Simulation summary

HSE06-D3(BJ)//r2SCAN+rVV10 with a ωB97M-V cluster correction run on H-covered Si(001)-2×1 with unrebonded SB steps, reaction SiH3(g) + H* → SiH4(g) (abstraction by a radical) at a surface Si atom at a step's edge, 4.73 nm² cell (remark: not checked against measurements) finished: reaction energy (from the separated reactants to the separated products) = -0.58 eV, reaction energy (from the separated reactants to the adsorbed products, before desorption) = -0.87 eV, desorption energy of the gaseous product = 0.29 eV
r2SCAN+rVV10 run on Mo(110) (clean surface), reaction WF6 → WF5* + F*, 1.12 nm² cell (remark: not checked against measurements) finished: reaction energy (from the separated reactants to the adsorbed products) = -3.06 eV
RPBE//rev-vdW-DF2 run on reaction CH3C(C)CCH2* + O* → CH3C(C)CCH* + OH* on the Ru(0001) surface (remark: not checked against measurements) finished: reaction energy (each species adsorbed separately) = 0.41 eV
r2SCAN+rVV10//rev-vdW-DF2 run on reaction CH3C(O)CHC(O)CHO* + O* → CH3C(O)CHC(O)CO* + OH* on the Cu(111) surface (remark: not checked against measurements) finished: reaction energy (each species adsorbed separately) = 0.04 eV